First-principles data

Al in Fm-3m, cleavage through a sheet of Ge on Al sites in the (111) plane, 3.63 Ge per nm² or 1 per 4 primitive cells of the plane, neutral cell, cut between atomic planes 2.30 Å apart, with Ge in the crystal before cleaving; r²SCAN (remark: estimated from the stress that remains); expansion perpendicular to the sheet 0.07 angstrom